Simulation summary

| crystal | case | functional | net spin moment of the cell [μB] | largest spin moment on one atom [μB] |
|---|---|---|---|---|
| alpha-strontium metasilicate | Ga at the Si position (site 2 of 2), on 1 of 6 sublattice sites | LDA | 0.999 | 0.214 |
| wakefieldite (yttrium vanadate) | Ni at the vanadium position, on 1 of 8 sublattice sites | PBEsol | 1 | 0.479 |